Calculated properties

compound; space group; method; magnetic moment [μB/atom]
Cu₄CsSeS₂; P4/mmm; DFT (r2SCAN); 0.00